When SrCu4Si2 (Cmmm) is calculated with r2SCAN, the interband imaginary permittivity ε″ at 0.5 eV is 27, the interband imaginary permittivity ε″ at 0.75 eV is 14, the interband imaginary permittivity ε″ at 1 eV is 18, the interband imaginary permittivity ε″ at 1.25 eV is 12, the interband imaginary permittivity ε″ at 1.5 eV is 12 and the interband imaginary permittivity ε″ at 2 eV is 9.7.
When YMg6Al (Amm2) is calculated with r2SCAN, the interband imaginary permittivity ε″ at 3 eV is 9.0 and the interband imaginary permittivity ε″ at 5 eV is 2.4.
When Ga$_4$Zn$_3$PtSr$_2$ (P$\bar{4}$m2) is calculated with r2SCAN, the interband imaginary permittivity ε″ at 0.5 eV is 71, the interband imaginary permittivity ε″ at 0.75 eV is 45, the interband imaginary permittivity ε″ at 1 eV is 24, the interband imaginary permittivity ε″ at 1.25 eV is 21, the interband imaginary permittivity ε″ at 1.5 eV is 30 and the interband imaginary permittivity ε″ at 2 eV is 13.
When CrNbTa$_2$ (P4/mmm) is calculated with r2SCAN, the interband imaginary permittivity ε″ at 3 eV is 20 and the interband imaginary permittivity ε″ at 5 eV is 16.
We ran r2SCAN+rVV10 on Sn$_3$Te$_2$S (C2/c) and found that its interband imaginary permittivity ε″ at 3 eV is 19 and its interband imaginary permittivity ε″ at 5 eV is 4.0.
We ran r2SCAN on TiHfN (Cmmm) and found that its interband imaginary permittivity ε″ at 0.5 eV is 31, its interband imaginary permittivity ε″ at 0.75 eV is 25, its interband imaginary permittivity ε″ at 1 eV is 23, its interband imaginary permittivity ε″ at 1.25 eV is 21, its interband imaginary permittivity ε″ at 1.5 eV is 18 and its interband imaginary permittivity ε″ at 2 eV is 16.
We ran r2SCAN on GaCuAu$_2$ (Amm2) and found that its interband imaginary permittivity ε″ at 3 eV is 11 and its interband imaginary permittivity ε″ at 5 eV is 5.2.
When PtNiTe$_3$ (R$\bar{3}$m) is calculated with r2SCAN+rVV10, the interband imaginary permittivity ε″ at 3 eV is 11 and the interband imaginary permittivity ε″ at 5 eV is 7.3.